| Formula | Symmetry | Case | Theory | Remark | Result |
|---|---|---|---|---|---|
| Ba4AsSe2Cl | P2/m | Te substituting for As, 1 in 4 | GGA-PBEsol | - | calculated widest gap near the Fermi level 0.415 eV; calculated gap between filled and empty levels 0.000 eV |
| PdSr2 | I4/mcm, #140 | (101) facet, 12.7 Å film | r²SCAN | - | surface energy 0.50 J/m² |
| AlZr6Mg | P4/mmm, #123 | substitutional indium on the magnesium site, 1 in 4 | BEEF-vdW | - | substitution energy -1.02 eV |
| MnMg3O4 | I4/mmm, #139 | - | GGA-PBEsol | not the ground state | elastic constant C13 104.3 GPa; elastic constant C33 260.1 GPa; elastic constant C44 116.9 GPa; largest spin moment on one atom 4.186 μB; Poisson's ratio (Hill average) 0.227; longitudinal speed of sound in a polycrystal 8.310 km/s |
| Rh2Ni3 | - | (0001) film, about 10 Å thick ({111} on the underlying cubic axes), with Co for the outermost Ni | GGA-PBEsol | - | net moment 1.15 μB per atom |
| tetragonal OsCoSr2O6 | - | (100) facet, 11.0 Å film | r²SCAN+rVV10 | doubtful: the run may have ended in a false, metastable or unconverged electronic or spin state | ionization potential 4.59 eV |
| CaRh2GaGe | P4/nmm | (100) surface, 8.3 Å film | r²SCAN | - | surface energy 1.35 J/m² |
| Mo3Nb2Ta | P4/mmm, #123 | - | DFT-LDA | doubtful: it includes the strain energy of another functional's geometry | energy of formation -0.14 eV per atom |
| VTaN | Cm, #8 | - | GGA-PBEsol | - | volume 11.8 Å³ per atom |
| VWS3Te | P3m1, #156 | substitutional phosphorus on the sulfur site (site 5 of 6), 1 in 18 | HSE06+D3(BJ) | - | largest spin moment on one atom 1.193 μB |
| Cu8Ag | R-3, #148 | - | EAM (force field) | - | shear modulus (Hill average) 44.31 GPa; Young's modulus (Hill average) 120.5 GPa; elastic constant C11 218.3 GPa; elastic constant C12 112.9 GPa; elastic constant C13 95.79 GPa; elastic constant C33 238.8 GPa |
| CdZn3S2Te2 | P3m1 | Se substituting for Te (site 1 of 2), 1 in 8 | PBE0 | - | calculated widest gap near the Fermi level 2.019 eV; calculated gap between filled and empty levels 2.019 eV |